DFT results

Crystal, Space group, Case, Functional, Remark, Result
clean Cu(111), -, "reaction SiMe3(NHSiMe3) → hmds* + H* (by N-H scission; SiMe3(NHSiMe3) = hexamethyldisilazane), 0.88 nm² surface unit cell", optB88-vdW//r²SCAN+rVV10, not checked against measurements, "ΔEr for forming the adsorbed products from the non-interacting reactants, with the surface annealed 0.45 eV"
protonolysis reaction WCl₅(g) + CH₃OH(g) → W(CH₃O)Cl₄(g) + HCl(g), -, -, transition-state theory with Eckart tunneling on r²SCAN-D4//ωB97X-D3(BJ), "the same calculation in ωB97M-V missed its lab check on rates; overstated, as the saddle lies below the reactants; strong spin-orbit coupling is left out", log₁₀[k∞(100 °C)/(cm³ molec⁻¹ s⁻¹)] -11.6; log₁₀[k∞(200 °C)/(cm³ molec⁻¹ s⁻¹)] -12.1; log₁₀[k∞(300 °C)/(cm³ molec⁻¹ s⁻¹)] -12.3; log₁₀[k∞(400 °C)/(cm³ molec⁻¹ s⁻¹)] -12.5
rutile SnO₂, No. 136, "substitutional Pd impurity at the Sn site, charge 0, atom: Sn with 6 O at 2.05 to 2.07 Å, 3.2 Å from the defect", r²SCAN ΔSCF, "such values missed their lab check, which had only other elements", Sn 3d BE shift vs. pristine crystal -0.09 eV; Sn 3d initial-state CLS vs. defect-free bulk -0.04 eV; final-state contribution to the Sn 3d core-level shift relative to the perfect crystal -0.05 eV
hydroxylated (101) face of α-cristobalite (SiO₂) bearing 4.9 Q³ silanols per nm², -, "etch step (*O)3Si(CF3) + HF(g) + H2O(g) → (*O)2SiF(CF3) + *OH + H2O(g) (HF breaking the Si-O back bond, with H2O as the proton's relay), 1.63 nm² supercell", r²SCAN+rVV10, -, vibrational zero-point term in the energy of co-adsorption of both unreacted molecules 0.18 eV; change in zero-point energy from isolated reactants to isolated products 0.10 eV
gas-phase reaction TaCl4(NiPr2) → TaHCl4 + iPrN=CMe2, -, -, transition-state theory on ωB97M-V//PBE0-D3(BJ), not checked against measurements; the saddle lies below the separated products, log10 of the high-pressure-limit unimolecular rate constant k∞ in s⁻¹ at 200 °C -7.0; log10 of the high-pressure-limit unimolecular rate constant k∞ in s⁻¹ at 300 °C -3.5; log10 of the high-pressure-limit unimolecular rate constant k∞ in s⁻¹ at 400 °C -1.0
NbNiP₂, No. 62, "geometry optimized at the r²SCAN level, axis convention b < a < c", PBEsol + Boltzmann transport with a constant mean free path, the same calculation in r2SCAN missed its lab check, Hall carrier concentration nH at 295 K (from the magnitude of the mean RH) 1.53 ×10²² cm⁻³; μH(295 K) per nm of mean free path 1.62 cm²/(V s)
gas-phase silylation reaction GaF₃ + SiH₄ → Ga(SiH₃)F₂ + HF, -, -, PBE0-D3(BJ)//ωB97X-D3(BJ), not checked against measurements, activation enthalpy at 298 K relative to the separated reactants on the singlet surface 92.2 kJ/mol
hydroxylated (1̄11)-oriented monoclinic HfO₂ surface with 2.3 × 10¹⁴ terminal and 2.3 × 10¹⁴ bridging OH per cm², -, "band of the Hf-O stretch of OH bonded to Hf (mixed with the motion of the slab's own bonds; one mode per cell) at the reacting site before the step O-H* + ZnEt2 → O-ZnEt* + C2H6, 1.3 nm² supercell", rev-vdW-DF2, "not checked against measurements; less sure, as it couples to atoms that were held", out-of-plane IR intensity per cell 21 km/mol
clean amorphous InGaZnO₄ surface, -, "surface Zn atom (bonded to 3 O, and to F of the adsorbate; 1.8 Å below the adsorbate-free surface's top heavy atom) beside intact adsorbed ClF3, adsorption density 0.86 nm⁻²", r²SCAN+rVV10, "one small patch, and a learned potential made the glass; partly dissociated, with a bond stretched by over 18%; at best metastable, as a reacted form is lower", shortest Zn–O bond 1.91 angstrom; max. Zn-O bond distance 2.03 angstrom; interatomic distance of the Zn-F bond (substrate to adsorbate) 1.97 angstrom
wurtzite ZnO, P63mc, "Mn on Zn's site, charge +2, spin 3/2, about Cs symmetry, nucleus: Zn with 4 O at 1.93 to 2.15 Å, 3.27 Å from the atom with the most spin", r²SCAN on HSE06 geometries, the isotropic part lacks core polarization, ⁶⁷Zn Fermi contact parameter a 1.94 MHz; axial component (A∥ − A_iso)/2 of the ⁶⁷Zn hyperfine tensor 0.21 MHz
Al/Rh-terminated RhAl(110) surface with adsorbed CpAl(N(CH₃)₂)2, -, -, rev-vdW-DF2, "this method missed its lab check on binding energies; some starts fell apart, so it may be short-lived", adsorption free energy in the harmonic approximation at 200 °C and 10 Pa -1.14 eV; adsorption free energy in the harmonic approximation at 300 °C and 10 Pa -0.77 eV; adsorption free energy in the harmonic approximation at 400 °C and 10 Pa -0.41 eV
Cl⁻ + InF₂⁺ ion-pair channel of gas-phase InF₂Cl under electron impact, -, -, r²SCAN-D4//ωB97X-D3(BJ), not checked against measurements, thermochemical reaction threshold ΔE(0 K) 9.05 eV
InP, -, substitutional Mo impurity at the In site, r²SCAN+rVV10 with HSE06 band edges, such peaks were too low in GaN, PL band maximum ħω_max for radiative capture of a VBM hole in charge state 0 0.96 eV
CrB-type YGe, -, c < a < b setting, PBEsol + Boltzmann transport with electron-phonon scattering, the same calculation in r2SCAN missed its lab check, "ρa(295 K), phonon-limited 80.1 μΩ-cm; b-axis phonon-limited resistivity at 295 K 36.9 μΩ-cm; phonon-limited electrical resistivity along c at 295 K 12.4 μΩ-cm; resistivity due to phonon scattering at T = 295 K (1/σ_avg, with σ averaged over directions) 25.0 μΩ-cm; EMFP at 295 K (ρλ product / phonon-limited resistivity) 7.89 nm"
clean CoSi₂(111) with the surface stacking sequence Si/Co/Si, -, "C atom (in CO; bonded to O, and to Co of the surface) of reacted COS (split into CO (on Co) and S (on Co and Si)), adsorption density 0.91 nm⁻²", PBEsol ΔSCF on r²SCAN+rVV10 geometries, not checked against measurements; other products may be lower, "ΔBE(C 1s) vs. C bonded to O and S in COS(g), bare-surface work function added -3.96 eV"
Mo₃Si, No. 223, "freestanding 0.46 nm thick membrane with (111) surface orientation, made, 7 atomic planes, both outermost planes Si, [101̄] transport at 300 K, from projections onto atom-centered spheres", r2SCAN meta-GGA, -, relative contribution of atomic layer 7 from the top (silicon) to the ballistic conductance 1.0 %
N_O in amorphous In-Zn oxide (In:Zn = 1:1), -, "where the host O atom was bonded to Zn at 1.93, 1.95 and 2.18 Å and to In at 2.05 Å", DD-PBE0, "a learned potential made the glass; not checked against measurements, and a related check on crystals missed; one site in one model", "energy of the oxygen vacancy filling reaction with half a molecule of N₂ (defect charge 0 unfilled and -1 filled, Fermi level at the conduction band minimum, negative if favoured) 1.18 eV; energy of the oxygen vacancy filling reaction with half a molecule of N₂ (defect charge +2 unfilled and -1 filled, Fermi level at the conduction band minimum, negative if favoured) 1.01 eV"
aqueous-phase [Zn(C₃H₂O₄)(H₂O)₄], -, "octahedral, singlet, ligand bound by 2 carboxyl O; ligand, in any protonation state: malonate", B3LYP-D4/C-PCM with 12 explicit outer waters, -, mean zinc–carboxyl oxygen bond length 2.073 angstrom; average zinc–water bond length 2.151 angstrom; no. of H-bonds donated to outer H₂O 8; number of hydrogen bonds accepted from outer-sphere water molecules 6
graphite cut parallel to the (0001) plane, -, "one impact of a neutral 14 eV Ar atom, incidence angle 45° from the surface normal, impact parameters 1.90 and 1.47 Å to two top-layer C atoms, slab at 0 K", r²SCAN molecular dynamics, "not checked against measurements; one trajectory, not a mean", number of slab bonds that remain broken 0.00
monoclinic (P21/c) HfO2 with Ca on 3.12% of the cation sites and Nb on 6.25% of the cation sites, -, "stress-free, one quasi-random Hf29Nb2CaO64 cell", r²SCAN+rVV10, -, lattice parameter β of the monoclinic cell 99.2 degrees; average volume per cation 34.23 Å³
one Ni atom on free-standing pristine graphene, -, -, r²SCAN+rVV10, not checked against measurements, out-of-plane migration barrier through the layer from the landing site 8.36 eV
amorphous SiOCN with 11% H (modelled as Si40O40N18C10H14), -, "reaction Si-O + H2O → Si-OH + H-O of one molecule with one Si-O bond, at one 1.62 Å bond picked as typical, with the attacked Si bonded to 3 O and 1 N, and the leaving O to 2 Si at an angle of 120° to the bond", r²SCAN on r²SCAN+rVV10 geometries, "barely checked against measurements; the glass is a bond-switching model; probably about 0.2 eV too low, to judge by coupled cluster on molecules; the attacked bond doesn't fully break", transition state energy ETS (referenced to the free gas and pristine glass) 1.82 eV; barrier to reaction from the molecule's energetically most favourable state beside the bond 2.28 eV
InTaS2, P-6m2, r2SCAN structure, DFT (PBEsol), -, "ρλ along the a axis at constant λ 19.0 ×10⁻¹⁶ Ω m²; ρ₀λ product along c (constant mean free path approximation) 34.9 ×10⁻¹⁶ Ω m²; ρ×λ figure of merit (constant mean free path, from the isotropic average of the conductivity tensor) 22.4 ×10⁻¹⁶ Ω m²"
bare NiAl(110) surface, -, "intact adsorbed TaF5, adsorption density 1.08 nm⁻²", r²SCAN on r²SCAN+rVV10 geometries, -, electron work function (EWF) with adsorbate 5.49 eV
cubic BAs, No. 216, "B vacancy, lowest-energy configuration for each charge state", r2SCAN meta-GGA, the spin is unsure; not checked against measurements, "relaxation volume in charge state 0 -0.4 Å³; formation energy sensitivity to equibiaxial tensile strain in the (001) plane for the defect with charge 0, ∂E_form/∂ε 5 meV/%; slope of defect formation energy vs. axial tensile strain, uniaxial stress in the [110] direction, q = 0 3 meV/%"
H/Si(100)-(2×1) with H-Si-Si-H dimers, -, "etch step (*O)(*Si)(*SiH)SiF + HF(g) → (*Si)(*SiH)SiF2···*OH (HF adding across the Si-O back bond; O inserted in one of its back bonds), 1.18 nm² supercell", transition-state theory on HSE06-D3(BJ)//r²SCAN+rVV10 with a ωB97M-V cluster correction, r2SCAN+rVV10 missed its lab check on barriers, log10 of the reaction rate per free site in s⁻¹ from the gas phase at 1 Torr and 25 °C -11.4; log10 of the reaction rate per free site in s⁻¹ from the gas phase at 1 Torr and 250 °C -5.4; log10 of the reaction rate per free site in s⁻¹ from the gas phase at 1 Torr and 600 °C -2.1; log₁₀ of the surface reaction rate constant k (s⁻¹) from the adsorbed state at 25 °C -7.3; log₁₀ of the surface reaction rate constant k (s⁻¹) from the adsorbed state at 250 °C 1.0; log₁₀ of the surface reaction rate constant k (s⁻¹) from the adsorbed state at 600 °C 5.3
gas-phase reaction SiBr2I2 → SiBr2 + I2, -, -, PBE0-D3(BJ), not checked against measurements, enthalpy change for the reaction at 298 K 285.8 kJ/mol; reaction entropy at 298 K and 1 bar 161 J/(mol K)
reaction between adsorbed cyclo[C(CH(CH₃)₂)CHCC(CH₃)(O)CHCH] and adsorbed O that yields adsorbed cyclo[C(CH(CH₂)(CH₃))CHCC(CH₃)(O)CHCH] and OH on Ru(101̄5), -, -, harmonic transition-state theory on RPBE//rev-vdW-DF2, -, "log10(kf/s⁻¹) at 200 °C, per site at unit coverages -3.4; log10(kf/s⁻¹) at 300 °C, per site at unit coverages -0.6; log10(kf/s⁻¹) at 400 °C, per site at unit coverages 1.3; log10 of the backward rate constant in site⁻¹ s⁻¹ at 300 °C and unit coverages -0.8"
second intermediate in the aqueous cleavage of the Si-N bond of Si(NH2)2(OH)-NHSiH3 (a cluster model of silicon nitride) by HF2⁻ with NH4⁺, -, "3 further explicit waters, etchant at 1 mol/L, its parts already together, associative path; at this point: adduct", ωB97M-V/SMD//B3LYP-D4, -, Wiberg bond index of the Si–N bond to the leaving group 0.80; IAO atomic charge at the Si centre 1.84 e; IAO-derived partial atomic charge on the N being displaced -1.18 e; bond order (Wiberg) of the new Si–F linkage 0.49
alpha-Al₂O₃, No. 167, "substitutional Ca impurity at the Al site neighboring a substitutional C impurity at the O site, charge +1, C1 symmetry, local vibrational mode: the highest of 2", r2SCAN meta-GGA, -, kinetic energy distribution (KED) fraction for the C atom in the defect 0.71; mode kinetic energy fraction on O at 1.50 Å from the defect's C 0.08; mode kinetic energy fraction on Al at 1.93 Å from the defect's C 0.06; mode kinetic energy fraction on Al at 1.92 Å from the defect's C 0.06; mode kinetic energy fraction on O at 1.56 Å from the defect's C 0.04; angle between the c axis and the displacement of the defect C atom 25 degrees
the gas-phase ion-pair formation e⁻ + ZrCl2(OiPr) → ZrCl(OiPr)⁺ + Cl⁻ + e⁻, -, -, PBE0-D3(BJ)//ωB97X-D3(BJ), not checked against measurements, thermochemical reaction threshold ΔE(0 K) 8.09 eV
gas-phase dissociation Hf(MeCp)2Me(OMe)⁺ → Hf(MeCp)2Me + OCH3⁺ (rearranged), -, -, ωB97M-V//ωB97X-D3(BJ), not checked against measurements, dissociation energy D_0 4.27 eV